First-principles data

2H-AlP by GGA-PBE -> Hill shear modulus 45.30 GPa, VRH-averaged elastic modulus E 114.9 GPa, stiffness matrix element C11 149.3 GPa, stiffness matrix element C12 56.28 GPa, stiffness matrix element C13 41.29 GPa, stiffness matrix element C33 168.1 GPa
Ir$_2$Se$_3$ (Pbcn) by PET-MAD-S 1.6 (machine-learned potential) -> Hill shear modulus 83.58 GPa, VRH-averaged elastic modulus E 213.1 GPa, ν$_H$ 0.275
In$_4$Ga$_2$P$_3$As$_3$ (P3m1) by GGA-PBEsol (remark: doubtful) -> Hill shear modulus 28.04 GPa, VRH-averaged elastic modulus E 72.95 GPa, stiffness matrix element C11 101.9 GPa, stiffness matrix element C12 50.17 GPa, stiffness matrix element C13 32.71 GPa, stiffness matrix element C33 114.0 GPa
InGa$_2$Al$_2$As$_5$ (R3m) by PET-OMat-S (machine-learned potential) -> Hill shear modulus 34.73 GPa, VRH-averaged elastic modulus E 87.20 GPa, stiffness matrix element C11 110.9 GPa, stiffness matrix element C12 36.26 GPa, stiffness matrix element C13 29.51 GPa, stiffness matrix element C33 121.9 GPa
ScSbSe$_2$Te (R3m) by PBE+D3(BJ) -> Hill shear modulus 26.47 GPa, VRH-averaged elastic modulus E 65.30 GPa, stiffness matrix element C11 85.80 GPa, stiffness matrix element C12 24.16 GPa, stiffness matrix element C13 22.93 GPa
CdHgSe$_2$ (P$\bar{4}$m2) by Stillinger-Weber (force field) -> Hill shear modulus 24.59 GPa, VRH-averaged elastic modulus E 63.83 GPa, mixing enthalpy with respect to F$\bar{4}$3m HgSe and F$\bar{4}$3m CdSe 0.091 meV per atom, ν$_H$ 0.298, polycrystalline longitudinal sound velocity 3.491 km/s, polycrystalline shear wave velocity 1.874 km/s
CuAu-ordered AlGaN2 (P-4m2) by GGA-PBEsol -> Hill shear modulus 112.1 GPa, VRH-averaged elastic modulus E 282.3 GPa, mixing enthalpy with respect to F$\bar{4}$3m GaN and F$\bar{4}$3m AlN 1.487 meV per atom, ν$_H$ 0.259, polycrystalline longitudinal sound velocity 8.525 km/s, polycrystalline shear wave velocity 4.861 km/s
LiMg$_3$ (Fm$\bar{3}$m) by PET-OMAD-S (machine-learned potential) -> Hill shear modulus 15.22 GPa, VRH-averaged elastic modulus E 39.20 GPa, ΔH$_{mix}$ from the Im$\bar{3}$m end members Li and Mg -47.54 meV per atom, ν$_H$ 0.287
WMoS$_2$Se$_2$ (Pm) by PET-OMAD-S+D3(BJ) (machine-learned potential) -> Hill shear modulus 49.38 GPa, VRH-averaged elastic modulus E 121.8 GPa, ν$_H$ 0.233
FePd (P6$_3$/mmc) by MACE-MPA-0 (machine-learned potential) -> Hill shear modulus 61.65 GPa, VRH-averaged elastic modulus E 164.4 GPa, stiffness matrix element C11 254.5 GPa, stiffness matrix element C12 136.6 GPa, stiffness matrix element C13 95.40 GPa, stiffness matrix element C33 317.2 GPa
Sn4GeC3 (P-43m) by GGA-PBE -> Hill shear modulus 55.43 GPa, VRH-averaged elastic modulus E 138.3 GPa, highest Γ-point phonon frequency of the simulation cell 500.7 cm⁻¹, mixing enthalpy with respect to F$\bar{4}$3m SnGe and F$\bar{4}$3m SnC 222.5 meV per atom
HfVO$_4$ (Pmc2$_1$) by MACE-MPA-0 (machine-learned potential) -> Hill shear modulus 23.21 GPa, VRH-averaged elastic modulus E 65.12 GPa, highest Γ-point phonon frequency of the simulation cell 828.2 cm⁻¹, ν$_H$ 0.403, polycrystalline longitudinal sound velocity 5.765 km/s, polycrystalline shear wave velocity 2.323 km/s